DFT results

Calculations on orthorhombic Au2HgSiSe2Te2 (space group Fmm2) with HSE06 yield a calculated E_gap of 0.2 eV.